Compound & Symmetry & System & Functional & Result & lab value \\
\hline
HfZr3O8 & Pmm2 & - & PBE & cell volume per atom 21 Å^3/atom & - \\
orthorhombic tridymite (silica) & C222₁ & - & PBEsol & lowest optical phonon frequency at Γ (imaginary shown as negative) 44.94 cm⁻¹; mean electronic dielectric constant ε∞ 2.215; mean long-wavelength refractive index 1.488 & SiO2 (amorphous): electronic permittivity 2.15 (high-frequency dielectric constant), refractive index 1.46 (infrared) \\
AuAsSn₂O₆ & Pmm2 & - & PBEsol & cell volume per atom 14 Å^3/atom & - \\
HgGa & P2₁3 & +2% uniaxial strain along [001] & PBEsol & computed band gap 0.0 eV & - \\